| Formula | Symmetry | Functional | Result |
|---|---|---|---|
| Ra2PmRuO6 | Fm-3m | DFT (r2SCAN) | electron DOS mass mde 1.2 m_0; effective density of states in the conduction band at 300 K 3.4e+19 cm⁻³; E(next same-spin CB) − E(lowest CB) 0.49 eV; hole mass 3.3 m_0; hole DOS mass mdh 4.0 m_0; valence band effective density of states Nv at 300 K 2e+20 cm⁻³ |
| C5H6ClN3O3 | P21/c | r2SCAN+rVV10 | electron DOS mass mde 6.8 m_0; effective density of states in the conduction band at 300 K 4.4e+20 cm⁻³; ΔE to next CB 0.00 eV; hole mass 9.5 m_0; hole DOS mass mdh 11 m_0; valence band effective density of states Nv at 300 K 9.3e+20 cm⁻³ |
| K2CrPu3O12 | C2/m | DFT (r2SCAN) | electron DOS mass mde 2.1 m_0; effective density of states in the conduction band at 300 K 7.7e+19 cm⁻³; E(next same-spin CB) − E(lowest CB) 0.08 eV; spin splitting between the conduction band edges 0.68 eV; hole mass 3.9 m_0; hole DOS mass mdh 3.1 m_0 |
| Li6Mn5O10 | Cm | r2SCAN+U | electron DOS mass mde 5.7 m_0; effective density of states in the conduction band at 300 K 3.4e+20 cm⁻³; E(next same-spin CB) − E(lowest CB) 0.02 eV; hole mass 17 m_0; hole DOS mass mdh 13 m_0; valence band effective density of states Nv at 300 K 1.1e+21 cm⁻³ |